First-principles data

Formula & Symmetry & System & Method & Remark & Result \\
\hline
rhombohedral Na4CdU3N8 & R-3m & point defect V_{Cd} & r2SCAN with HSE06 band edges & further charges may be stable & photoluminescence linewidth at 300 K for recombination of a conduction-band electron with the defect in charge state +2 0.47 eV \\
tetragonal Sr3Sc2O6 & I4/mmm & point defect Sr_{Sc} & r2SCAN with HSE06 band edges & - & photoluminescence linewidth at 300 K for recombination of a conduction-band electron with the defect in charge state 0 0.68 eV \\